| Compound | Symmetry | Method | Remark | Formation energy from the elements [eV/atom] |
|---|---|---|---|---|
| rhombohedral Sc2GaAl2N5 | R-3m | LDA | doubtful: it includes the strain energy of another functional's geometry | -1.62 |
| hexagonal Ti6Ga2As | P-62m | rMS-RPBEl | doubtful: it includes the strain energy of another functional's geometry | -0.60 |
| monoclinic FePtCuNi2 | Pm | r²SCAN | doubtful: it includes the strain energy of another functional's geometry | 0.02 |
| monoclinic Zr2Pt2Ga | C2/c | PET-OMat-S (machine-learned potential) | - | -0.94 |
| Ta2W2C3Si | C2/m | LDA | doubtful: it includes the strain energy of another functional's geometry | -0.06 |
| hexagonal Sr2Ag3In6 | P-62m | AM05 | doubtful: it includes the strain energy of another functional's geometry | -0.28 |
| rhombohedral Pt3Sn4 | R-3m | optB88-vdW | doubtful: it includes the strain energy of another functional's geometry | -0.31 |
| monoclinic Pt7Sn3 | C2/m | r²SCAN | - | -0.36 |
| CsZnCd3PAs2 | Fmmm | PBEsol | - | -0.21 |
| monoclinic TaNb2Se6H3 | Cm | rVV10 | - | -0.70 |
| hexagonal Nb2V3Al | P63/mmc | SG4 | doubtful: it includes the strain energy of another functional's geometry | -0.14 |
| monoclinic WHfTe2S2 | Cm | rVV10 | - | -0.67 |